Relaxed structures from a DFT study of Bi on Si's site at the Frank partial of vacancy type in Si (Fd-3m)

They can include metastable forms and reference structures, such as a clean host or a free molecule. Learned potentials proposed many of the starting structures, and made any amorphous part.

The defect in the dipole's cell (BiSi615, net moment 1 μB), relaxed in r2SCAN:
616
Lattice="21.269 -20.057 -2.2998 19.0102 20.057 1.6686 0 0 15.3992" pbc="T T T"
Si 31.863 -7.062 -0.562
Si 34.043 -6.069 -0.585
Si 34.063 -3.68 -0.607
Si 29.574 -3.192 -0.608
Si 36.289 -2.794 -0.625
Si 23.001 -13.383 -0.361
Si 23.03 -11.032 -0.365
Si 29.716 -10.601 -0.449
Si 25.257 -10.163 -0.396
Si 25.288 -7.806 -0.396
Si 20.739 -7.295 -0.358
Si 27.477 -6.811 -0.438
Si 20.732 -4.989 -0.353
Si 27.498 -4.44 -0.421
Si 22.933 -4.213 -0.364
Si 18.597 -1.135 -0.366
Si 18.46 -17.277 -0.33
Si 20.727 -16.522 -0.343
Si 20.746 -14.172 -0.339
Si 16.189 -13.317 -0.3
Si 16.201 -10.954 -0.292
Si 18.484 -10.338 -0.328
Si 18.499 -8.019 -0.336
Si 14.019 -6.874 -0.29
Si 14.037 -4.542 -0.327
Si 16.343 -4.167 -0.343
Si 22.761 -1.932 -0.293
Si 11.757 -9.703 -0.188
Si 11.73 -7.318 -0.159
Si 24.87 -1.109 -0.222
Si 7.357 -6.043 -0.077
Si 24.856 1.159 -0.126
Si 7.392 -3.628 -0.04
Si 9.662 -2.882 -0.046
Si 2.823 -0.38 0.042
Si 27.14 1.394 0.026
Si 7.314 0.442 0.131
Si 9.549 -0.346 0.243
Si 30.735 0.357 1.044
Si 32.969 -0.43 1.183
Si 30.739 -3.908 1.317
Si 32.914 -2.874 1.299
Si 13.18 -1.365 1.277
Si 39.709 -0.38 1.302
Si 37.464 0.395 1.276
Si 30.727 -6.332 1.368
Si 15.458 -1.137 1.433
Si 30.614 2.928 1.418
Si 32.89 3.663 1.362
Si 32.924 6.083 1.412
Si 26.373 -13.255 1.536
Si 26.4 -10.88 1.524
Si 28.581 -9.882 1.482
Si 28.617 -7.494 1.476
Si 24.125 -7.137 1.536
Si 26.311 -3.86 1.527
Si 15.434 1.128 1.53
Si 28.535 7.427 1.541
Si 21.872 -17.286 1.578
Si 24.127 -16.487 1.57
Si 17.321 -14.123 1.616
Si 24.145 -14.124 1.561
Si 19.599 -13.421 1.589
Si 19.625 -11.082 1.591
Si 21.879 -10.314 1.564
Si 15.108 -10.092 1.641
Si 21.899 -7.982 1.563
Si 15.107 -7.747 1.628
Si 17.397 -7.241 1.592
Si 17.419 -4.943 1.582
Si 24.123 -4.809 1.552
Si 19.637 -4.226 1.575
Si 12.966 -3.651 1.596
Si 19.61 -1.92 1.567
Si 21.753 -1.149 1.628
Si 17.543 1.949 1.604
Si 26.257 6.92 1.626
Si 28.506 9.795 1.552
Si 24.079 10.985 1.622
Si 24.094 13.347 1.628
Si 12.834 -10.641 1.715
Si 26.075 -1.57 1.708
Si 21.707 1.152 1.678
Si 17.356 4.227 1.679
Si 23.913 4.195 1.681
Si 12.774 4.42 1.738
Si 26.205 4.586 1.684
Si 19.555 5.006 1.671
Si 19.546 7.313 1.678
Si 14.992 7.804 1.713
Si 21.784 8.042 1.66
Si 15.025 10.163 1.714
Si 21.799 10.361 1.653
Si 17.251 11.041 1.685
Si 17.282 13.393 1.681
Si 19.537 14.187 1.662
Si 19.567 16.537 1.667
Si 21.839 17.293 1.661
Si 8.408 -6.974 1.84
Si 10.657 -6.362 1.791
Si 10.662 -3.945 1.839
Si 23.849 1.92 1.778
Si 12.803 6.796 1.752
Si 10.567 10.593 1.764
Si 3.979 -3.549 1.911
Si 6.248 -2.796 1.902
Si 3.998 2.802 1.943
Si 10.694 3.146 1.932
Si 6.233 3.661 1.934
Si 6.242 6.054 1.909
Si 8.42 7.053 1.876
Si 6.197 -0.385 2.03
Si 27.689 0.138 2.012
Si 3.96 0.409 1.979
Si 10.568 0.681 2.224
Si 29.727 -0.671 2.923
Si 12.607 -0.117 3.145
Si 34.086 0.403 3.133
Si 34.05 -3.655 3.229
Si 29.592 -3.142 3.227
Si 36.284 -2.79 3.223
Si 36.322 -0.395 3.187
Si 31.867 -7.061 3.29
Si 34.041 -6.052 3.257
Si 34.032 2.819 3.268
Si 36.304 3.569 3.26
Si 29.718 -10.599 3.401
Si 27.482 -6.795 3.412
Si 27.512 -4.417 3.425
Si 16.453 -1.901 3.378
Si 14.226 1.583 3.45
Si 29.617 3.987 3.367
Si 29.619 6.41 3.405
Si 31.866 7.026 3.354
Si 18.443 -17.277 3.509
Si 20.717 -16.522 3.502
Si 20.745 -14.172 3.509
Si 23 -13.382 3.488
Si 16.185 -13.322 3.549
Si 23.03 -11.03 3.484
Si 18.481 -10.341 3.521
Si 25.259 -10.159 3.454
Si 18.497 -8.022 3.514
Si 25.291 -7.799 3.453
Si 20.736 -7.298 3.492
Si 20.728 -4.991 3.497
Si 14.035 -4.546 3.522
Si 16.341 -4.17 3.506
Si 22.928 -4.215 3.487
Si 18.596 -1.137 3.482
Si 18.548 1.163 3.533
Si 25.168 10.126 3.542
Si 27.435 10.705 3.487
Si 16.198 -10.959 3.557
Si 14.017 -6.879 3.558
Si 22.755 -1.936 3.557
Si 24.863 -1.114 3.628
Si 20.69 1.936 3.594
Si 27.312 3.679 3.584
Si 13.973 3.866 3.637
Si 20.637 4.242 3.598
Si 16.16 4.818 3.613
Si 22.847 4.967 3.603
Si 16.159 7.145 3.63
Si 22.882 7.265 3.584
Si 25.17 7.782 3.555
Si 18.384 7.995 3.607
Si 18.403 10.327 3.606
Si 13.886 10.877 3.646
Si 20.655 11.101 3.582
Si 13.915 13.251 3.636
Si 20.683 13.439 3.583
Si 16.138 14.133 3.609
Si 22.959 14.145 3.561
Si 16.162 16.498 3.601
Si 18.419 17.299 3.595
Si 11.757 -9.712 3.659
Si 11.728 -7.323 3.689
Si 24.838 1.152 3.726
Si 11.668 7.49 3.689
Si 11.705 9.878 3.683
Si 7.354 -6.034 3.775
Si 7.391 -3.622 3.812
Si 9.662 -2.88 3.805
Si 9.562 6.322 3.8
Si 2.823 -0.38 3.892
Si 0.577 0.394 3.867
Si 27.116 1.386 3.883
Si 7.369 2.876 3.862
Si 9.55 3.892 3.85
Si 7.315 0.441 3.981
Si 9.55 -0.346 4.092
Si 30.738 0.36 4.911
Si 32.972 -0.429 5.033
Si 13.18 -1.366 5.127
Si 37.46 0.395 5.124
Si 30.725 -6.324 5.212
Si 30.737 -3.891 5.158
Si 32.917 -2.868 5.151
Si 39.707 -0.379 5.151
Si 30.617 2.904 5.228
Si 32.886 3.654 5.213
Si 28.58 -9.881 5.331
Si 28.618 -7.491 5.324
Si 15.458 -1.138 5.283
Si 32.92 6.074 5.259
Si 21.872 -17.286 5.42
Si 24.127 -16.487 5.416
Si 24.146 -14.124 5.41
Si 19.598 -13.422 5.439
Si 26.373 -13.255 5.385
Si 19.624 -11.083 5.44
Si 26.4 -10.879 5.373
Si 21.879 -10.314 5.413
Si 21.898 -7.982 5.412
Si 17.395 -7.242 5.442
Si 24.125 -7.137 5.386
Si 17.417 -4.944 5.431
Si 24.123 -4.81 5.4
Si 19.635 -4.227 5.425
Si 26.313 -3.861 5.374
Si 12.966 -3.653 5.445
Si 19.606 -1.921 5.416
Si 15.434 1.127 5.38
Si 28.55 7.364 5.352
Si 28.517 9.753 5.38
Si 17.321 -14.124 5.464
Si 15.107 -10.094 5.491
Si 15.105 -7.75 5.477
Si 21.748 -1.15 5.477
Si 21.7 1.151 5.53
Si 17.542 1.948 5.454
Si 17.349 4.225 5.53
Si 23.94 4.187 5.516
Si 26.246 4.57 5.507
Si 19.544 5.006 5.523
Si 26.263 6.906 5.471
Si 19.545 7.313 5.528
Si 21.781 8.044 5.51
Si 21.797 10.362 5.503
Si 17.252 11.041 5.536
Si 24.076 10.987 5.472
Si 24.093 13.348 5.478
Si 17.283 13.393 5.531
Si 19.537 14.187 5.513
Si 19.567 16.537 5.518
Si 21.839 17.294 5.512
Si 12.833 -10.645 5.565
Si 10.657 -6.365 5.639
Si 26.067 -1.574 5.559
Si 23.842 1.915 5.632
Si 12.775 4.417 5.588
Si 12.804 6.793 5.601
Si 14.993 7.801 5.564
Si 15.026 10.16 5.565
Si 10.569 10.592 5.615
Si 8.41 -6.984 5.678
Si 10.662 -3.947 5.687
Si 8.422 7.054 5.726
Si 3.979 -3.549 5.761
Si 6.248 -2.795 5.753
Si 3.962 0.41 5.829
Si 4.003 2.803 5.793
Si 10.694 3.144 5.782
Si 6.236 3.662 5.784
Si 6.244 6.055 5.758
Si 6.198 -0.384 5.881
Si 27.685 0.127 5.861
Si 10.568 0.68 6.074
Si 29.722 -0.682 6.774
Si 36.323 -0.396 7.037
Si 12.607 -0.118 6.995
Si 34.086 0.401 6.985
Si 31.869 -7.069 7.129
Si 34.042 -6.054 7.106
Si 34.052 -3.657 7.079
Si 29.594 -3.152 7.077
Si 36.286 -2.791 7.073
Si 34.033 2.816 7.119
Si 36.305 3.568 7.11
Si 29.717 -10.601 7.248
Si 16.454 -1.9 7.229
Si 29.619 3.977 7.182
Si 29.621 6.401 7.249
Si 31.866 7.022 7.2
Si 20.727 -16.521 7.347
Si 23.002 -13.381 7.338
Si 23.031 -11.03 7.333
Si 25.26 -10.159 7.303
Si 25.292 -7.8 7.302
Si 20.736 -7.299 7.341
Si 27.483 -6.797 7.261
Si 20.727 -4.992 7.346
Si 27.51 -4.419 7.274
Si 22.927 -4.217 7.335
Si 18.596 -1.136 7.333
Si 14.226 1.582 7.3
Si 27.439 10.689 7.315
Si 18.46 -17.277 7.35
Si 20.747 -14.171 7.358
Si 16.187 -13.321 7.398
Si 16.199 -10.958 7.407
Si 18.481 -10.341 7.371
Si 18.496 -8.022 7.363
Si 14.018 -6.878 7.408
Si 14.035 -4.545 7.371
Si 16.341 -4.169 7.356
Si 22.749 -1.938 7.406
Si 18.547 1.163 7.384
Si 20.688 1.936 7.447
Si 27.316 3.67 7.431
Si 20.642 4.241 7.44
Si 22.855 4.964 7.433
Si 22.885 7.263 7.429
Si 25.173 7.778 7.399
Si 25.17 10.123 7.386
Si 20.655 11.101 7.433
Si 20.683 13.439 7.433
Si 22.959 14.145 7.411
Si 16.159 16.499 7.448
Si 18.417 17.3 7.444
Si 11.757 -9.71 7.508
Si 11.728 -7.322 7.539
Si 24.856 -1.117 7.479
Si 13.972 3.866 7.489
Si 16.159 4.816 7.466
Si 16.16 7.142 7.481
Si 11.67 7.486 7.538
Si 18.384 7.994 7.457
Si 11.708 9.873 7.53
Si 18.403 10.327 7.456
Si 13.885 10.881 7.492
Si 13.912 13.259 7.479
Si 16.138 14.135 7.457
Si 7.357 -6.045 7.62
Si 24.838 1.15 7.578
Si 9.562 6.32 7.649
Si 7.392 -3.629 7.66
Si 9.663 -2.883 7.654
Si 2.824 -0.38 7.741
Si 0.579 0.394 7.714
Si 27.117 1.375 7.732
Si 7.369 2.876 7.713
Si 9.55 3.891 7.7
Si 7.315 0.442 7.831
Si 9.55 -0.347 7.942
Si 30.73 0.338 8.758
Si 32.97 -0.438 8.881
Si 30.749 -3.93 8.992
Si 32.916 -2.882 9.004
Si 13.18 -1.366 8.977
Si 39.712 -0.381 8.999
Si 37.469 0.395 8.97
Si 30.617 2.902 9.048
Si 30.733 -6.347 9.053
Si 15.458 -1.138 9.133
Si 32.888 3.653 9.062
Si 32.922 6.075 9.106
Si 26.372 -13.257 9.235
Si 26.399 -10.882 9.222
Si 28.58 -9.886 9.179
Si 28.617 -7.5 9.171
Si 24.124 -7.14 9.235
Si 24.121 -4.812 9.249
Si 26.309 -3.867 9.223
Si 15.434 1.127 9.23
Si 28.544 7.386 9.184
Si 28.513 9.767 9.22
Si 21.868 -17.287 9.273
Si 24.125 -16.488 9.267
Si 17.324 -14.121 9.314
Si 24.144 -14.126 9.26
Si 19.601 -13.42 9.288
Si 19.626 -11.081 9.29
Si 21.88 -10.315 9.263
Si 15.111 -10.089 9.34
Si 21.898 -7.982 9.261
Si 15.108 -7.745 9.327
Si 17.398 -7.239 9.292
Si 17.419 -4.942 9.281
Si 19.637 -4.225 9.275
Si 12.966 -3.653 9.295
Si 19.608 -1.92 9.268
Si 21.75 -1.149 9.329
Si 17.542 1.948 9.306
Si 26.223 4.575 9.338
Si 26.261 6.91 9.318
Si 24.08 10.984 9.319
Si 24.094 13.346 9.327
Si 12.837 -10.638 9.415
Si 26.058 -1.58 9.409
Si 21.703 1.151 9.381
Si 17.357 4.226 9.38
Si 23.925 4.19 9.356
Si 12.774 4.418 9.439
Si 19.555 5.005 9.371
Si 19.547 7.312 9.377
Si 14.993 7.802 9.412
Si 21.785 8.041 9.358
Si 15.026 10.16 9.411
Si 21.799 10.36 9.351
Si 17.252 11.041 9.385
Si 17.283 13.393 9.379
Si 19.537 14.187 9.362
Si 19.567 16.537 9.366
Si 21.839 17.294 9.36
Si 8.411 -6.986 9.529
Si 10.657 -6.365 9.489
Si 10.662 -3.947 9.537
Si 23.846 1.918 9.483
Si 12.803 6.795 9.452
Si 10.57 10.587 9.458
Si 3.979 -3.55 9.611
Si 6.249 -2.798 9.601
Si 3.999 2.802 9.642
Si 10.693 3.144 9.632
Si 6.233 3.661 9.633
Si 6.243 6.054 9.608
Si 8.421 7.053 9.574
Si 6.198 -0.386 9.729
Si 27.681 0.115 9.714
Si 3.961 0.409 9.678
Si 10.568 0.68 9.924
Si 29.698 -0.809 10.559
Si 12.607 -0.118 10.845
Si 34.099 0.391 10.826
Si 34.065 -3.68 10.919
Si 29.576 -3.229 10.9
Si 36.291 -2.795 10.921
Si 36.334 -0.4 10.881
Si 34.068 2.813 10.948
Si 36.328 3.569 10.948
Si 29.538 4.079 10.889
Si 31.865 -7.064 10.987
Si 34.045 -6.069 10.95
Si 31.873 7.031 11.046
Si 29.716 -10.601 11.099
Si 27.472 -6.822 11.11
Si 27.495 -4.456 11.121
Si 16.454 -1.899 11.079
Si 29.616 6.454 11.084
Si 18.449 -17.28 11.209
Si 20.72 -16.524 11.201
Si 20.743 -14.174 11.209
Si 22.998 -13.386 11.188
Si 23.027 -11.035 11.183
Si 18.491 -10.33 11.221
Si 25.255 -10.168 11.153
Si 18.503 -8.013 11.213
Si 25.284 -7.813 11.152
Si 20.742 -7.292 11.192
Si 20.732 -4.986 11.196
Si 14.036 -4.544 11.222
Si 16.342 -4.168 11.206
Si 22.933 -4.212 11.186
Si 18.596 -1.136 11.183
Si 18.548 1.164 11.234
Si 14.225 1.583 11.15
Si 25.174 7.779 11.248
Si 25.17 10.123 11.237
Si 27.441 10.687 11.168
Si 16.204 -13.297 11.25
Si 16.21 -10.938 11.258
Si 14.019 -6.877 11.258
Si 22.756 -1.932 11.259
Si 24.864 -1.111 11.334
Si 20.69 1.936 11.297
Si 27.281 3.685 11.262
Si 13.974 3.867 11.339
Si 20.649 4.242 11.293
Si 16.162 4.818 11.314
Si 22.864 4.965 11.289
Si 16.159 7.145 11.33
Si 22.886 7.263 11.28
Si 18.385 7.995 11.306
Si 18.403 10.327 11.305
Si 13.886 10.877 11.34
Si 20.656 11.1 11.281
Si 13.915 13.251 11.324
Si 20.683 13.439 11.282
Si 16.139 14.133 11.306
Si 22.959 14.144 11.26
Si 16.163 16.496 11.296
Si 18.419 17.299 11.293
Si 11.759 -9.708 11.359
Si 11.729 -7.321 11.389
Si 24.855 1.157 11.425
Si 11.668 7.489 11.388
Si 11.705 9.878 11.381
Si 7.357 -6.044 11.47
Si 7.392 -3.629 11.509
Si 9.662 -2.883 11.504
Si 9.549 3.892 11.55
Si 9.561 6.322 11.499
Si 2.823 -0.38 11.591
Si 0.577 0.393 11.565
Si 27.141 1.385 11.578
Si 7.368 2.876 11.562
Si 7.314 0.441 11.68
Si 9.549 -0.347 11.792
Si 30.774 -0.033 12.537
Si 33.048 -0.519 12.723
Si 13.18 -1.366 12.827
Si 37.462 0.392 12.824
Si 30.722 -6.331 12.912
Si 30.734 -3.902 12.859
Si 32.95 -2.927 12.852
Si 39.709 -0.381 12.851
Si 33.061 3.722 12.907
Si 28.579 -9.886 13.031
Si 28.616 -7.5 13.024
Si 15.458 -1.138 12.983
Bi 30.542 2.799 13.012
Si 32.942 6.115 12.959
Si 21.868 -17.287 13.125
Si 24.125 -16.488 13.117
Si 24.144 -14.126 13.11
Si 19.602 -13.42 13.14
Si 26.372 -13.257 13.085
Si 19.627 -11.08 13.141
Si 26.399 -10.883 13.073
Si 21.881 -10.314 13.113
Si 21.9 -7.981 13.112
Si 17.401 -7.236 13.142
Si 24.127 -7.138 13.085
Si 17.421 -4.94 13.132
Si 24.126 -4.809 13.1
Si 19.639 -4.223 13.125
Si 26.317 -3.863 13.073
Si 12.966 -3.652 13.146
Si 19.61 -1.918 13.118
Si 15.434 1.127 13.08
Si 28.545 7.384 13.053
Si 28.516 9.765 13.078
Si 17.325 -14.12 13.167
Si 15.114 -10.082 13.192
Si 15.11 -7.74 13.178
Si 21.752 -1.146 13.18
Si 21.71 1.154 13.228
Si 17.542 1.949 13.155
Si 17.356 4.227 13.229
Si 23.943 4.193 13.214
Si 26.246 4.583 13.205
Si 19.555 5.006 13.22
Si 26.26 6.917 13.171
Si 19.547 7.313 13.227
Si 21.785 8.042 13.208
Si 21.799 10.361 13.201
Si 17.252 11.041 13.235
Si 24.08 10.985 13.169
Si 24.094 13.346 13.177
Si 17.282 13.393 13.23
Si 19.537 14.186 13.212
Si 19.567 16.537 13.216
Si 21.84 17.293 13.21
Si 12.841 -10.629 13.267
Si 10.657 -6.364 13.339
Si 26.08 -1.572 13.258
Si 23.854 1.921 13.329
Si 12.774 4.419 13.288
Si 12.802 6.796 13.301
Si 14.992 7.804 13.263
Si 15.025 10.163 13.262
Si 10.568 10.591 13.313
Si 8.411 -6.984 13.38
Si 10.662 -3.946 13.387
Si 8.42 7.053 13.425
Si 3.979 -3.55 13.461
Si 6.248 -2.798 13.451
Si 3.961 0.409 13.528
Si 3.999 2.802 13.492
Si 10.693 3.145 13.481
Si 6.233 3.661 13.484
Si 6.242 6.054 13.458
Si 6.197 -0.386 13.58
Si 27.706 0.13 13.558
Si 10.567 0.681 13.774
Si 29.713 -0.755 14.481
Si 36.326 -0.398 14.738
Si 12.606 -0.117 14.694
Si 34.089 0.395 14.683
Si 34.07 2.816 14.836
Si 36.331 3.57 14.822
Si 16.455 -1.899 14.929
Si 31.875 7.043 14.909
Si 14.225 1.583 15
Si 29.604 6.525 15.005
Si 27.44 10.69 15.023
Si 18.55 1.165 15.083
Si 20.693 1.937 15.144
Si 20.648 4.243 15.141
Si 29.507 4.184 15.141
Si 22.863 4.967 15.139
Si 22.885 7.265 15.131
Si 25.172 7.782 15.102
Si 25.17 10.126 15.088
Si 20.656 11.1 15.131
Si 20.683 13.439 15.132
Si 22.959 14.144 15.11
Si 16.162 16.497 15.149
Si 18.418 17.299 15.144
Si 27.256 3.704 15.171
Si 13.973 3.867 15.188
Si 16.162 4.818 15.164
Si 16.159 7.145 15.18
Si 11.668 7.49 15.239
Si 18.385 7.995 15.156
Si 11.705 9.878 15.233
Si 18.403 10.327 15.155
Si 13.884 10.88 15.193
Si 13.912 13.256 15.18
Si 16.138 14.133 15.158
Si 9.561 6.322 15.349
Si 0.577 0.393 15.416
Si 7.368 2.876 15.412
Si 9.549 3.892 15.4
